We ran PET-OMat-S (machine-learned potential) on NbSi7C8 (space group P3m1) and found that its volume is 11.0 Å³/atom.
We ran r2SCAN+rVV10 on W2S3Te (space group P3m1) and found that its formation energy is -0.69 eV/atom.